Calculated properties

## electron attachment to an isolated ScBr2(NH2) molecule with dissociation into neutral ScBr2 and the NH2⁻ anion
CCSD(T)//ωB97X-D3(BJ) results
remark: not checked against measurements
thermochemical onset at 0 K: 3.91 eV

## process BH2(SiH3)(g) + e⁻ → BH(SiH3)(g) + H⁺(g) + 2e⁻
PBE0-D3(BJ)//ωB97X-D3(BJ) results
remark: not checked against measurements
thermochemical onset at 0 K: 17.78 eV

## process SbCl2I(g) + e⁻ → SbClI(g) + Cl⁺(g) + 2e⁻
r²SCAN-D4//ωB97X-D3(BJ) results
remark: not checked against measurements
thermochemical onset at 0 K: 16.31 eV

## electron-impact fragmentation of SnCl3Br gas into the cation SnCl2Br⁺ and the atomic anion Cl⁻
CCSD(T)//ωB97X-D3(BJ) results
remark: not checked against measurements
thermochemical onset at 0 K: 8.53 eV

## gas-phase dissociative electron attachment e⁻ + AlH3(SMe2) → AlH3⁻ + Me2S
ωB97M-V//ωB97X-D3(BJ) results
remark: not checked against measurements
thermochemical onset at 0 K: 0.62 eV

## gas-phase ion-pair formation e⁻ + ScH(vinyl)2 → ScH(vinyl)⁺ + C2H3⁻ + e⁻
PBE0-D3(BJ)//ωB97X-D3(BJ) results
remark: not checked against measurements
thermochemical onset at 0 K: 8.98 eV

## gas-phase ion-pair formation e⁻ + Mg(vinyl)2 → Mg(vinyl)⁺ + C2H3⁻ + e⁻
CCSD(T)//ωB97X-D3(BJ) results
remark: not checked against measurements
thermochemical onset at 0 K: 9.13 eV

## gas-phase ion-pair formation e⁻ + GaMe2(acac) → GaMe2⁺ + acac⁻ + e⁻, acac: acetylacetonato
r²SCAN-D4//ωB97X-D3(BJ) results
remark: not checked against measurements
thermochemical onset at 0 K: 7.91 eV